[hybrid DFT (HSE06)] tetragonal Au3 Ba2 Sn1 Zn4 (P-4m2), neutral C in an interstitial position (C_{i}), simulation box of 30 atoms: electronic density of states near the Fermi level (within about 0.4 eV) = 0.353 states/eV per atom
[BEEF-vdW] monoclinic Ga1 In2 Se1 Te2 (C2): electronic density of states near the Fermi level (within about 0.4 eV) = 0.427 states/eV per atom
[DFT (PBEsol)] tetragonal Al2 Sc1 Si1 (P4/mmm), In atom occupying an Al lattice site (In_{Al}), on 1 of 16 sublattice sites: electronic density of states near the Fermi level (within about 0.4 eV) = 0.401 states/eV per atom
[DFT-LDA] cubic Au2 Sc1 Zn1 (Fm-3m), Nb atom occupying a Sc lattice site (Nb_{Sc}), 25% Nb doping: electronic density of states near the Fermi level (within about 0.4 eV) = 0.464 states/eV per atom
[DFT (PBEsol)] tetragonal Al2 Co4 Nb1 Ti1 (P-4m2), Zr atom occupying a Ti lattice site (Zr_{Ti}), on 1 of 4 sublattice sites: electronic density of states near the Fermi level (within about 0.4 eV) = 0.830 states/eV per atom
[TM] Cu3Au-type TiIr3: electronic density of states near the Fermi level (within about 0.4 eV) = 0.729 states/eV per atom
[WC] rhombohedral Au1 Ca4 Pd2 (R-3m): electronic density of states near the Fermi level (within about 0.4 eV) = 0.518 states/eV per atom
[DFT (PBEsol)] tetragonal In1 Pd2 Zn1 (P4/mmm), neutral In monovacancy (V_{In}), simulation box of 32 atoms: electronic density of states near the Fermi level (within about 0.4 eV) = 0.391 states/eV per atom
[hybrid DFT (HSE06)] trigonal Al5 Pd1 Y3 (P31m), neutral Pd on the Y site (Pd_{Y}), simulation box of 27 atoms: electronic density of states near the Fermi level (within about 0.4 eV) = 0.349 states/eV per atom
[DFT (PBEsol)] tetragonal Au4 Sc1 V1 (P4/mmm), Ni atom occupying an Au lattice site (Ni_{Au}) (next to 5 Au, 4 Sc and 1 V), on 1 of 16 sublattice sites: electronic density of states near the Fermi level (within about 0.4 eV) = 0.537 states/eV per atom, spin polarization around the Fermi energy = 33.54 %, net μ_spin per cell = 5.586 Bohr magnetons, highest spin moment of any atom = 1.666 Bohr magnetons
[hybrid DFT (HSE06)] β-LiPb, In atom occupying a Pb lattice site (In_{Pb}), on 1 of 16 sublattice sites: electronic density of states near the Fermi level (within about 0.4 eV) = 0.313 states/eV per atom
[hybrid DFT (HSE06)] Hf2GeAs3 (P-4m2): electronic density of states near the Fermi level (within about 0.4 eV) = 0.246 states/eV per atom